Simulation summary

r2SCANh gives Bi7Ca12Ge12O48Sc in No. 148 an E_f of -2.28 eV atom⁻¹.
DFT-r2SCAN gives the thulium cobalt silicide TmCoSi3 in No. 65 an E_f of -0.62 eV atom⁻¹.
r2SCAN+rVV10 gives the Sc-Sn compound Sc4Sn3 in No. 220 an E_f of -0.75 eV atom⁻¹.
revTPSS predicts that CaPd6Bi in P4/mmm has an E_f of -0.38 eV atom⁻¹.
DFT-r2SCAN predicts that the Sc-Pd-Zn compound ScPd2Zn in No. 139 has an E_f of -0.81 eV atom⁻¹.
DFT-r2SCAN predicts that the samarium zinc germanide SmZnGe in No. 194 has an E_f of -0.80 eV atom⁻¹.
DFT-r2SCAN predicts that the Fe-Pt compound Fe2Pt in No. 139 has an E_f of -0.20 eV atom⁻¹.
DFT-r2SCAN predicts that the lithium strontium ruthenium oxide LiSr3RuO6 in No. 167 has an E_f of -2.46 eV atom⁻¹.